Simulation summary

TaCr5N6 (Cm) | DFT (PBE) | average Cr-site bond length (6 nearest neighbors): 2.054 Å
TaWCrAsP2 (Cm) | DFT-LDA | average Cr-site bond length (6 nearest neighbors): 2.383 Å
Ta2CrMoP4 (Pm) | DFT (PBE) (remark: doubtful) | average Cr-site bond length (6 nearest neighbors): 2.454 Å
Co2WCrO8 (P2) | DFT (PBE) | average Cr-site bond length (6 nearest neighbors): 1.938 Å
CrMoN3F3 (Cm) | DFT (PBEsol) | average Cr-site bond length (6 nearest neighbors): 1.918 Å
Zr2Cr2WRe (C2/m) | DFT (PBEsol) | average Cr-site bond length (6 nearest neighbors): 2.569 Å
MgZnCr2O8 (P2) | DFT (PBE) | average Cr-site bond length (6 nearest neighbors): 1.867 Å
CrReS4 (P2/m) | DFT (PBEsol) | average Cr-site bond length (6 nearest neighbors): 2.262 Å